First-principles data

CrIr8 (I4/mmm), Zn substituting for Ir (next to 1 Cr and 11 Ir), 1 in 24 by PET-MAD-S 1.6 (machine-learned potential) → substitutional energy 0.0 eV
Al6C3N2 (R-3m, #166), point defect Br_N, 1 in 8 by hybrid DFT (HSE06) (remark: doubtful: the cell isn't fully relaxed) → substitutional energy 5.8 eV
pyrite-type GeN2, point defect Li_Ge, 1 in 8 by DFT (r2SCAN) → substitutional energy 2.0 eV
2Ha-tantalum diselenide, point defect Sc_Ta, 1 in 8 by DFT (LDA) (remark: doubtful: it includes the strain energy of another functional's geometry) → substitutional energy -0.7 eV
D022 niobium trialuminide, point defect Bi_Nb, 1 in 9 by hybrid DFT (HSE06) → substitutional energy 6.3 eV
LaCuPdSb2 (Cmme, #67), point defect In_Sb (4-fold site), 1 in 12 by r²SCAN+SOC (remark: doubtful: it includes the strain energy of another functional's geometry) → substitutional energy -0.1 eV
YPd6Ga4 (P-6m2, #187), point defect Hg_Ga (9-fold site), 1 in 12 by PET-OMat-S (machine-learned potential) → substitutional energy 2.0 eV
Sc2GeSb2Te7 (P-3m1), Br substituting for Te (next to 3 Sc), 1 in 21 by r²SCAN+rVV10 → substitutional energy -0.5 eV
chromyl fluoride (P21/c, #14), point defect Se_O (site 1 of 2), 1 in 16 by vdW-DF-cx (remark: doubtful: it includes the strain energy of another functional's geometry) → substitutional energy 2.3 eV
BaNi4O8 (R-3m, #166), point defect S_Ni (site 1 of 2), 1 in 8 by DFT (PBEsol) → substitutional energy 0.1 eV
TiTaN (P3m1, #156), point defect O_N, 1 in 9 by DFT (PBEsol) → substitutional energy -0.9 eV
Al5As3Sb2 (Cm, #8), point defect Te_As (site 1 of 2), 1 in 15 by DFT (r2SCAN) (remark: doubtful) → substitutional energy 1.2 eV
Nb6WIr (Amm2, #38), point defect Sn_Nb (site 1 of 4), 1 in 24 by DFT (r2SCAN) → substitutional energy 0.6 eV
Mg3PtAl3Ge2 (P-62m, #189), point defect Si_Ge, 1 in 6 by DFT (r2SCAN) → substitutional energy 0.3 eV
Ti3Sn (Pm-3m, #221), point defect As_Sn, 1 in 8 by DFT (PBEsol) → substitutional energy -0.7 eV
tetragonal zinc orthotitanate, point defect Sc_Ti, 1 in 4 by hybrid DFT (HSE06) (remark: doubtful: it includes the strain energy of another functional's geometry) → substitutional energy 2.2 eV
Sr5Sn3 (Fmmm, #69), point defect As_Sn (8-fold site), 1 in 12 by r²SCAN+D3(BJ) → substitutional energy -0.7 eV
tetragonal perovskite strontium hafnate, point defect Cd_Sr, 1 in 8 by DFT (r2SCAN) (remark: doubtful: the cell's symmetry or starting geometry may have kept it from a lower structure) → substitutional energy 4.9 eV
Ag2SnTe3 (Cc), Se substituting for Te (site 3 of 3), 1 in 18 by DFT (r2SCAN) → substitutional energy -0.2 eV
MgCdSSe (Pm, #6), point defect Cl_S (next to 3 Cd and 1 Mg), 1 in 8 by PET-OMAD-S (machine-learned potential) → substitutional energy 0.1 eV
Mg2Th (Fd-3m), K substituting for Th, 1 in 8 by TM (remark: doubtful: it includes the strain energy of another functional's geometry) → substitutional energy 1.3 eV
trinickel tetrasulfide (I41/amd, #141), point defect Mn_Ni (4-fold site), 1 in 12 by LAK (remark: doubtful: it includes the strain energy of another functional's geometry) → substitutional energy 0.8 eV
BaUO4 (Pbcm), Sr substituting for Ba, 1 in 4 by SevenNet-0 (machine-learned potential) → substitutional energy 0.2 eV
InGa7Te3Se5 (P3m1, #156), point defect Al_Ga (site 3 of 7), 1 in 21 by PET-OMat-S (machine-learned potential) (remark: doubtful: it includes the strain energy of another functional's geometry) → substitutional energy -0.1 eV